Within PBEsol ΔSCF on r²SCAN+rVV10 geometries, a surface Si atom (bonded to H, 2 Si and Ge, and to B of the adsorbate; 0.2 Å below the adsorbate-free surface's top heavy atom) beside intact adsorbed BH3 on (2×1)-reconstructed Si0.5Ge0.5(100) with each dimer atom capped by a single H (coverage 0.82 per nm²) (remark: its lab check passed, but had no case like this; one random arrangement of the alloy) is found to have a BE(Si 2p3/2) relative to E_vac of the surface prior to adsorption (single-line experimental calibration) of 104.88 eV and a Si 2p3/2 CLS relative to the substrate component of 0.80 eV.
Within r²SCAN ΔSCF on r²SCAN+rVV10 geometries, a surface Si atom (bonded to 3 N, and to N of the adsorbate; 0.3 Å below the adsorbate-free surface's top heavy atom; one of 3 alike) beside intact adsorbed ZrCp(NMe2)3 on bare (0001)-oriented β-Si3N4 surface (coverage 0.67 per nm²) (remark: its lab check passed, but had no case like this; the surface is metastable, as it has a lower form; partly dissociated, with a bond stretched by over 18%) is found to have a BE(Si 2p3/2) relative to E_vac of the surface prior to adsorption (single-line experimental calibration) of 107.03 eV, a Si 2p3/2 CLS relative to the substrate component of 0.22 eV, a ΔBE_initial(Si 2p3/2) vs. substrate peak of 0.30 eV and a relaxation contribution to the Si 2p3/2 chemical shift with respect to the substrate peak of -0.08 eV.
A surface Si atom (bonded to H and 3 Si; 0.2 Å below the adsorbate-free surface's top heavy atom) beside reacted SiH2(NHtBu)2 (split into C8H21N2Si (on Si) and H (on Si)) on clean Si(100)-p(2×2) with buckled dimers (coverage 0.42 per nm²) was studied in r²SCAN ΔSCF on r²SCAN+rVV10 geometries (remark: its lab check passed, but had no case like this; other products may be lower), where its BE(Si 2p3/2) relative to E_vac of the surface prior to adsorption (single-line experimental calibration) equals 104.10 eV, its Si 2p3/2 CLS relative to the substrate component equals -0.14 eV, its ΔBE_initial(Si 2p3/2) vs. substrate peak equals -0.32 eV and its relaxation contribution to the Si 2p3/2 chemical shift with respect to the substrate peak equals 0.18 eV.
A Si atom (bonded to 3 H and N) of intact adsorbed SiH3(NMe2) on Ir(111), with a quarter layer of O in fcc hollows (2×2) (coverage 0.98 per nm²) was studied in r²SCAN ΔSCF on r²SCAN+rVV10 geometries (remark: its lab check passed, but had no case like this; at best metastable, as a reacted form is lower), where its Si 2p3/2 core-level binding energy (CLBE, Fermi-level reference, aligned to one measured peak) equals 100.61 eV.